Simulation summary

Formula, Space group, Case, Functional, Theoretical E_gap [eV]
AlInSTe, Pm, "(001) in-plane biaxial strain of +1%, no out-of-plane cell relaxation", WC, 0.81
In4SSe2Te, Cm, "biaxial ε_∥ = -1.5%, (100) plane", HSE06+D3(BJ), 1.40